{"formula": "NH2/Ir(211) with 1.6 acac nm⁻² preadsorbed", "case": "1.82 nm² cell, acac: acetylacetonate", "xc": "RPBE//rev-vdW-DF2", "remark": "the same calculation in rev-vdW-DF2 missed its lab check on clean surfaces; the layer has a lower arrangement that the search missed; the search may have missed a lower arrangement of the layer", "ΔE_form (ref. NH3(g) and H2(g)) [eV]": -0.66}
{"formula": "V_Ga close to the coherent Al0.5Ga0.5N/GaN(0001) heterointerface, Al0.5Ga0.5N strained to GaN", "case": "4.2 Å into the GaN from interface 2, the N face, (000-1), of GaN against Al0.5Ga0.5N, at a site bonded to 4 N, Fermi level at the VBM of GaN, against α-Ga", "xc": "HISS", "remark": "one site in one model; a broken-symmetry spin state; a hybrid's energy for a metal is a doubtful reference; not checked against measurements", "ΔHf (q = +1) [eV]": 6.71}